First-principles data

We ran LAK on r2SCAN geometries on an H atom (of a hydroxyl; nearest O at 0.972 and 2.28 Å; its O has Zn at 2.01 Å (which has 4 O), In at 2.26 Å (6 O), In at 2.29 Å (3 O)) at interstitial H (charge -1; as a hydroxyl; nearest metals Zn at 2.4 Å, Ga at 2.6 Å, In at 2.6 Å, In at 2.7 Å and Ga at 2.9 Å) in amorphous InGaZnO$_{4}$ with a low mass density of 5.24 g cm⁻³ (remark: such values missed their lab check, which had only other elements; a learned potential made the glass; metals trap two of the electrons, and in HSE06 such forms are almost never as stable as charge +1) and found that its quadrupole coupling C_Q of ²H is 0.281 MHz and its field-gradient asymmetry η is 0.04. When an H atom (neighbours In at 1.87 Å (which has 4 O), In at 2.10 Å (4 O); nearest O at 2.67 and 2.73 Å) at an O vacancy holding one H (charge +1; as H on metal; the missing O was bonded to 2 In and 1 Ga; nearest metals In at 2.1 Å, In at 2.4 Å, Zn at 2.6 Å, Ga at 2.7 Å and Zn at 3.1 Å) in amorphous InGaZnO_x (In/Ga/Zn molar ratio 2/1/1) is calculated with r2SCAN (remark: such values missed their lab check, which had only other elements; a learned potential made the glass), the quadrupole coupling C_Q of ²H is 0.038 MHz and the field-gradient asymmetry η is 0.44.